1. MoNi4P [Cmcm, no. 63]: DFT-r2SCAN formation enthalpy -0.3 eV/atom
2. MoMnCo2 [F-43m]: DFT-r2SCAN largest atom-resolved magnetic moment 3.04 μB, volume magnetization μ_0M 1.50 T, absolute value of the spin polarization at E_F 25 %, lowest energy among non-FM spin configurations, referenced to FM 86 meV per magnetic atom
3. SnMoN2 [Ima2, no. 46]: r²SCAN+rVV10 ρ 7.21 g/cm³, signed distance to the hull of all other phases (positive above) 22 meV per atom, cohesive energy of the solid 5.12 eV/atom, density of states at the Fermi level 0.09 per eV per atom
4. Al4Ti3O12 [R3m], no spin: r²SCAN+U formation enthalpy -3.2 eV/atom